Calculated properties

Task: estimate the r2SCAN result for GaAlNSb [No. 156] (remark: doubtful).
Answer: mean Fermi velocity 5.388 10⁵ m/s